First-principles data

Within PBEsol, Fe9Al2Ga (space group C2/c) is found to have a DOS within ~0.4 eV of E_F of 1.028 states/eV per atom, a spin polarization around the Fermi energy of -20.44 %, a largest atomic spin magnetic moment of 2.378 μ_B and a relative energy E_rel (reference: Immm ordering) of -0.042 meV/atom.